Q: What does r2SCAN give for amorphous Si–Al–O–N (34 at.% Si, 1.8 at.% Al, 51.4 at.% O and 12.8 at.% N) (remark: a learned potential made the glass)?
A: The total dielectric constant (electronic + ionic) is 5.15.

Task: estimate the r²SCAN with HSE06's shift result for amorphous Ge29.6Pb5.6O64.8 (remark: a learned potential made the glass).
Answer: theoretical Tauc gap 4.34 eV and optical constant n at 633 nm 1.797

Task: estimate the r2SCAN result for amorphous SiC:H (32 at.% Si, 63 at.% C and 5 at.% H, density 2.841 g/cm³) (remark: a learned potential made the glass).
Answer: total dielectric constant (electronic + ionic) 12.8

Task: estimate the r²SCAN with HSE06's shift result for amorphous GePTeSe (atomic ratio Ge:P:Te:Se = 20:10:18:52) (remark: a learned potential made the glass; this method failed a lab check: Tauc gap, between like materials).
Answer: theoretical Tauc gap 1.23 eV

Task: estimate the r2SCAN result for amorphous SiCN:H (23 at.% Si, 20 at.% C, 12 at.% N and 45 at.% H, density 2.368 g/cm³) (remark: a learned potential made the glass).
Answer: total dielectric constant (electronic + ionic) 7.48

Q: What does r2SCAN give for amorphous Ti13Hf12.3Zr8O66.7 (remark: a learned potential made the glass)?
A: The total dielectric constant (electronic + ionic) is 20.8.

Task: estimate the r2SCAN result for amorphous Si19.8Al10.1Y6.1O64 (remark: a learned potential made the glass).
Answer: total dielectric constant (electronic + ionic) 7.12

Q: What does r2SCAN give for amorphous Si–Al–O–N (32.1 at.% Si, 8.5 at.% Al, 23.7 at.% O and 35.6 at.% N) (remark: a learned potential made the glass)?
A: The total dielectric constant (electronic + ionic) is 7.47.

Q: What does r2SCAN give for amorphous Ta17.2Si9.7Al4.4O68.8 (remark: a learned potential made the glass)?
A: The total dielectric constant (electronic + ionic) is 10.1.

Task: estimate the HSE06 result for amorphous GeSiTeSe (atomic ratio Ge:Si:Te:Se = 18:6:30.4:45.6) (remark: a learned potential made the glass).
Answer: theoretical energy gap excluding band tails 1.88 eV

Q: What does r2SCAN give for amorphous La50Ti35Sc15 oxide (remark: a learned potential made the glass)?
A: The total dielectric constant (electronic + ionic) is 23.5.

Task: estimate the r2SCAN result for amorphous Si–Al–Ca–O–N (20.8 at.% Si, 13.4 at.% Al, 5.1 at.% Ca, 48.6 at.% O and 12.1 at.% N) (remark: a learned potential made the glass).
Answer: total dielectric constant (electronic + ionic) 7.20